DFT results

## Be₂AlGaSi₂As₆ in P1, No. 1
r2SCAN meta-GGA results
formation energy from the elements: -0.4 eV atom⁻¹

## V$_3$IrRh in Cmcm, no. 63
optPBE-vdW results
D(E) averaged from about 0.4 eV below to about 0.4 eV above E$_F$: 1.046 states/eV per atom

## Cs$_2$SeO$_3$ in P321, no. 150
GGA-PBEsol results
mass density: 4.418 g/cm^3
mean nearest-neighbour (NN) spacing: 2.200 Å
a: 6.604 Å
cell length c: 7.817 Å
average nearest-neighbor distance at the 3-coordinate Se site: 1.714 Å

## InGa$_3$Al$_4$N$_8$ in P3m1, no. 156
HSE06 hybrid DFT results
electron band mass: 0.35 m_e

## RbBr in R3m, no. 160, on the lattice of RbCl
SOGGA results
reciprocal of the direction-averaged inverse hole effective mass: 1.216 m_e

## Li4SiGeS6 in Cm, +1.5% biaxial strain in the (001) plane
vdW-DF-cx results
strain energy E$_s$: 1.899 meV/atom
average in-plane normal stress (+ tensile, − compressive): 0.989 GPa

## ZrScCu$_2$Si$_2$ in P2$_1$/m, no. 11
SG4 results
D(E) averaged from about 0.4 eV below to about 0.4 eV above E$_F$: 0.470 states/eV per atom

## TaWV$_2$S$_8$ in P3m1, no. 156
r2SCAN meta-GGA results
D(E) averaged from about 0.4 eV below to about 0.4 eV above E$_F$: 0.268 states/eV per atom
near-E$_F$ spin polarization: -32.05 %
max. atomic spin moment m$_s$: 0.979 μ_B